Simulation summary

1. 6-layer stack of WS₂ in AbA BcB CaC AbA CaC BcB stacking, sites lettered from the bottom, anions in capitals: rev-vdW-DF2 (remark: not checked against measurements) spacing between the facing atomic planes of layers 1 and 2 (from the bottom) 3.052 Å, spacing between the facing atomic planes of layers 2 and 3 (from the bottom) 3.051 Å, spacing between the facing atomic planes of layers 3 and 4 (from the bottom) 3.051 Å, spacing between the facing atomic planes of layers 4 and 5 (from the bottom) 3.051 Å, spacing between the facing atomic planes of layers 5 and 6 (from the bottom) 3.052 Å
2. 5-layer MoSe₂ stacked AbA BcB CaC BcB CaC from bottom to top, sites lettered from the bottom, anions in capitals: r2SCAN+rVV10 spacing between the facing atomic planes of layers 1 and 2 (from the bottom) 3.251 Å, spacing between the facing atomic planes of layers 2 and 3 (from the bottom) 3.243 Å, spacing between the facing atomic planes of layers 3 and 4 (from the bottom) 3.245 Å, spacing between the facing atomic planes of layers 4 and 5 (from the bottom) 3.251 Å